First-principles data

* La₂Si₂O₇ (amorphous), reaction La-O + NH3 → La-NH2 + H-O of one molecule with one La-O bond, on average for 3 bonds taken as representative: r2SCAN on r2SCAN+rVV10 geometries (remark: barely checked against measurements; a learned potential made the glass; probably about 0.2 eV too low, to judge by coupled cluster on molecules; the search is unsure in glasses with a metal; at some sites the attacked bond doesn't fully break; a higher saddle may lie on the way; at some sites it includes a lasting rearrangement of the glass; at some sites a higher saddle may lie on the way) transition-state energy (relative to the free gas and the empty glass) 1.89 eV
* SiH3Cl adsorbed on Si-terminated PtSi(011) (axes b < a < c) precovered with 3.8 CH3 per nm², simulation cell of 1.58 nm² in the surface plane: rev-vdW-DF2 (remark: this method missed its lab check on clean surfaces) adsorption energy (negative if bound) -0.36 eV, change in adsorption energy from the clean surface (positive if weaker) -0.04 eV
* adsorbed layer of CO on Al-terminated NiAl(100), simulation cell of 1.0 nm² in the surface plane: rev-vdW-DF2 (remark: at best metastable in rev-vdW-DF2; a forced packing, past saturation) work function (14.1 per nm²) 5.84 eV, mean Bader charge per adsorbate (14.1 per nm²) -0.70 e, work function (16.1 per nm²) 6.40 eV, mean Bader charge per adsorbate (16.1 per nm²) -0.56 e
* initially clean (100) surface of NbN after 10.3 N per nm² have each been replaced by 3 F, lateral cell area of 0.78 nm²: r2SCAN+rVV10 (remark: a rebuilt layer, which a real surface needn't reach; from a provisional projection; the slab may be too thin) mean ICOHP of the intact back bonds to N before the modification (lifted surface Nb bonded to 3 F of the added atoms) -2.81 eV, mean ICOHP of the intact back bonds to N after the modification (lifted surface Nb bonded to 3 F of the added atoms) -4.51 eV
* amorphous In-Ga oxide (In:Ga = 1:5), O atom (bonded to 3 Ga at 1.85 to 1.92 Å), defect-free, quenched sample 8: HSE06 on r2SCAN geometries (remark: such values missed their lab check; a learned potential made the glass) quadrupole coupling C_Q of ¹⁷O 4.93 MHz
* a-InGaZnO (In:Ga:Zn = 10:1:1), O atom (bonded to 4 In at 2.15 to 2.56 Å), quenched, defect-free, sample ID 7: HSE06 on r2SCAN geometries (remark: such values missed their lab check; a learned potential made the glass) quadrupole coupling C_Q of ¹⁷O 5.36 MHz
* β-Si₃N₄(0001) passivated by 6.0 NH₂ and 6.0 NH per nm², etch step (*N)2(*NH)Si(NH2) + HF(g) + HF(g) → (*N)(*NH)SiF(NH2) + *NH + HF(g) (HF breaking the Si-N back bond (to *N), with a second HF as the proton's relay), lateral cell area of 1.50 nm²: r2SCAN+rVV10 (remark: not checked against measurements; a better way to the gas may need less) desorption energy of the gaseous product 0.35 eV
* freestanding anatase (I41/amd) TiO₂ (101) slab with 6 cation layers, p(2×1), clean surfaces, 2 Ga on Ti sites plus 1 O vacancy per 39 Å², dopants one cation layer below the surface: r2SCAN on r2SCAN+rVV10 geometries (remark: the same calculation in r2SCAN+rVV10 missed its lab check) segregation energy from the film's middle (negative if favorable) -0.003 eV per Ga